Calculations on an O atom (neighbours Ga at 1.84 Å (which has 4 O), Zn at 1.86 Å (3 O), In at 2.17 Å (4 O); 2.33 Å from the defect) at an O vacancy (charge +1; the missing O was bonded to 1 In and 3 Zn; nearest metals In at 1.9 Å, Zn at 2.3 Å, Zn at 2.3 Å, Zn at 2.5 Å and Ga at 3.8 Å) in amorphous InGaZnO4 with a low mass density of 5.24 g cm⁻³ with DFT (r2SCAN) (remark: a learned potential made the glass; this form is never the stable one in HSE06) yield a net s spin on the atom (in its PAW sphere) of 0.009 electrons and a net p spin on the atom (in its PAW sphere) of 0.049 electrons.